Simulation summary

1. MeCpPtMe3 + clean Pd(111) adsorption system, coverage 0.95 per nm², intact: rev-vdW-DF2 shortest bond from adsorbate C to surface Pd 2.25 Å